DFT results

- Al6NiPtTi4 [Imm2], (001) plane strained biaxially by +0.5%: DFT (PBEsol) DOS within ~0.4 eV of EF 0.714 states/eV per atom, ΔE vs. the undeformed cell 0.561 meV atom⁻¹, average in-plane stress (σxx + σyy)/2 (tensile > 0) 1.109 GPa
- Ga6ZrMg [Cm]: PET-OMAD-S (machine-learned potential) K0 82 GPa
- YCsCl2Br2 [R3m]: PET-OMat-S (machine-learned potential) volume per atom 35.2 A^3/atom
- Zr4N5 [I4/m], +1.6% equibiaxial strain in (001), other strain components zero: DFT (r2SCAN) mean distance to the closest neighbouring atom 2.196 angstrom, minimum distance from N to its nearest neighbors 2.190 angstrom, d_max from N to its first coordination shell 2.484 angstrom